Simulation summary

* SiO2(101) (α-cristobalite, 4.9 single silanols/nm²), band of the antisymmetric C-H stretch of CH2 bonded to two C (mixed with the C-H stretch of CH bonded to two C and Ir; 3 modes per cell) at the reacting site after the step O-H* + Ir(EtCp)(cod) → O-Ir(cod)* + EtCpH (cod = 1,5-cyclooctadiene), cell area 1.6 nm²: rev-vdW-DF2 (remark: not checked against measurements; the product may have lower forms) infrared intensity (per cell, field normal to the surface) 16 km/mol